DFT results

According to rev-vdW-DF2, the reaction SiF4* → SiF3* + F* on Si-terminated PtSi(011) (axes b < a < c) precovered with 10.1 Si per nm² (1.58 nm² cell) has a d(Si–F) at the transition state for the bond being cleaved of 1.84 angstrom, a ν‡ (magnitude of the imaginary frequency, fixed slab) of 71 cm⁻¹, a q_ads(TS), net Bader charge of -0.59 e and a ZPE correction to the forward barrier of -0.04 eV.